r2SCAN gives Pt4SnSb3 (Pmm2) a Drude plasma frequency of 5.29 eV, a r.m.s. Fermi speed of 7.29 ×10⁵ m/s, a λ × ρ_0 of 13.8 ×10⁻¹⁶ Ω m², a smallest intraband plasma frequency of 4.99 eV, a maximum plasma energy ħω_p of 5.61 eV and a best-axis ρλ of 11.8 ×10⁻¹⁶ Ω m².